Computed values

We ran DFT-r2SCAN on migration of the helium interstitial in aluminium (Al) (No. 225) (He in 4-fold Al coordination at the rate-determining saddle point for three-dimensional diffusion) and found that its d_min(He-Al) is 2.04 Å, its distance between the He atom and the closest Al site of the perfect lattice is 1.63 Å and its helium hopping distance is 1.73 Å.